formula & symmetry & theory & remark & E_f [eV per atom] \\
\hline
SrCaPBr & P4/mmm & PET-MAD-S 1.6 (machine-learned potential) & - & -1.70 \\
trigonal ordered NbMoS₀.₅Se₃.₅ & P3m1 & DFT-PBE & doubtful: it includes the strain energy of another functional's geometry & -0.78 \\
tetragonal NbO₆Sr₂Zr & P4/mmm & DFT-PBEsol & - & -3.15 \\
SbGa2N3 & P3m1 & DFT (LDA) & doubtful & -0.25 \\
hexagonal ordered Ta₀.₅Nb₀.₅P & P6̄m2 & DFT-PBE & - & -1.02 \\
TaMo & I41/amd & DFT (r2SCAN) & - & -0.09 \\
tetragonal ordered Hf₀.₂₅Zr₀.₅Ti₀.₂₅Se₂ & P4̄m2 & DFT-PBE & - & -0.98 \\
tetragonal ClCu₂F & P4/mmm & DFT-PBEsol & - & -0.51 \\